Simulation summary

Formula  Space group  System  Theory  Remark  Result
CdZn₂O₃  #156  neutral cadmium vacancy (VCd) (site 2 of 2), 36-atom cell  DFT-PBE  doubtful: the moment doesn't fit the electron count, so bands are partly filled on this k-mesh  cell spin magnetic moment 1.75 μB; largest single-site spin moment (m_max) 0.350 μB
Pb₃S₂Se  #2  bromine substituting for sulfur (BrS) (site 3 of 3), 1 in 12  r²SCAN+rVV10  doubtful: it includes the strain energy of another functional's geometry  energy of substitution -0.1 eV
MnRh  Pm-3m  (110) surface, 8.5 Å film  DFT-PBEsol  -  density of states within about 0.2 eV of the Fermi energy 1.050 states/eV per atom; spin polarization P close to the Fermi level 37.94 %; largest single-site spin moment (m_max) 3.625 μB
MoSeTe  P-3m1  sheet, 3 layers  PBE+D3(BJ)  -  computed band gap E_g 0.4 eV